## SrCaPb (space group Pnma, orthorhombic)
HSE results
calculated smallest valence-to-conduction band separation at the same k-point: 0.65 eV

## BaAu2S2 (space group I4/mmm, tetragonal)
HSEsol results
formation energy from the elements: -0.75 eV atom⁻¹

## Ag4Cu4O7 (space group I-4m2, tetragonal)
r²SCAN results
crystallographic density D_x: 7.03 g/cc
energy relative to the most stable decomposition products: 104 meV per atom
E_coh: 3.54 eV atom⁻¹
density of states at the Fermi energy: 0.13 per eV per atom

## NaMnAs (space group P4/nmm, tetragonal), transition: Néel
PBE linear response, mean field results
mean-field Néel temperature T_N from linear-response theory: 1265 K